{"compound": "Ca4Ga2Sn5", "space_group": "P2/m", "method": "r2SCAN", "imaginary part of the interband dielectric function at 0.5 eV": 49, "imaginary part of the interband dielectric function at 0.75 eV": 34, "imaginary part of the interband dielectric function at 1 eV": 25, "imaginary part of the interband dielectric function at 1.25 eV": 24, "imaginary part of the interband dielectric function at 1.5 eV": 21, "imaginary part of the interband dielectric function at 2 eV": 21}
{"compound": "La4Cu3In", "space_group": "Pmm2", "method": "r2SCAN", "imaginary part of the interband dielectric function at 3 eV": 9.0, "imaginary part of the interband dielectric function at 5 eV": 4.9}
{"compound": "Y2MgCoC", "space_group": "P4/mmm", "method": "r2SCAN", "imaginary part of the interband dielectric function at 3 eV": 12, "imaginary part of the interband dielectric function at 5 eV": 5.0}
{"compound": "Y3GeSe2", "space_group": "P-3m1", "method": "r2SCAN", "imaginary part of the interband dielectric function at 0.5 eV": 3.5, "imaginary part of the interband dielectric function at 0.75 eV": 1.8, "imaginary part of the interband dielectric function at 1 eV": 4.9, "imaginary part of the interband dielectric function at 1.25 eV": 5.9, "imaginary part of the interband dielectric function at 1.5 eV": 5.6, "imaginary part of the interband dielectric function at 2 eV": 8.5}
{"compound": "AgIn2Ga9", "space_group": "P4/mmm", "method": "r2SCAN", "imaginary part of the interband dielectric function at 3 eV": 6.7, "imaginary part of the interband dielectric function at 5 eV": 1.9}
{"compound": "AgSn5", "space_group": "Cmmm", "method": "r2SCAN", "imaginary part of the interband dielectric function at 3 eV": 7.6, "imaginary part of the interband dielectric function at 5 eV": 2.8}
{"compound": "Y2ZnAl2", "space_group": "Immm", "method": "r2SCAN", "imaginary part of the interband dielectric function at 0.5 eV": 31, "imaginary part of the interband dielectric function at 0.75 eV": 30, "imaginary part of the interband dielectric function at 1 eV": 31, "imaginary part of the interband dielectric function at 1.25 eV": 29, "imaginary part of the interband dielectric function at 1.5 eV": 20, "imaginary part of the interband dielectric function at 2 eV": 17}
{"compound": "Ti4RuZn3", "space_group": "P4/mmm", "method": "r2SCAN", "imaginary part of the interband dielectric function at 3 eV": 16, "imaginary part of the interband dielectric function at 5 eV": 6.6}
{"compound": "SrAg3Ga", "space_group": "I4mm", "method": "r2SCAN", "imaginary part of the interband dielectric function at 0.5 eV": 72, "imaginary part of the interband dielectric function at 0.75 eV": 48, "imaginary part of the interband dielectric function at 1 eV": 32, "imaginary part of the interband dielectric function at 1.25 eV": 21, "imaginary part of the interband dielectric function at 1.5 eV": 20, "imaginary part of the interband dielectric function at 2 eV": 11}
{"compound": "CaNi2Zn3", "space_group": "P6/mmm", "method": "r2SCAN", "imaginary part of the interband dielectric function at 3 eV": 10, "imaginary part of the interband dielectric function at 5 eV": 4.2}
{"compound": "TbZn3", "space_group": "Pnma", "method": "r2SCAN", "imaginary part of the interband dielectric function at 0.5 eV": 59, "imaginary part of the interband dielectric function at 0.75 eV": 44, "imaginary part of the interband dielectric function at 1 eV": 40, "imaginary part of the interband dielectric function at 1.25 eV": 35, "imaginary part of the interband dielectric function at 1.5 eV": 27, "imaginary part of the interband dielectric function at 2 eV": 20}
{"compound": "ScZrP", "space_group": "P-62m", "method": "r2SCAN", "imaginary part of the interband dielectric function at 3 eV": 10, "imaginary part of the interband dielectric function at 5 eV": 10}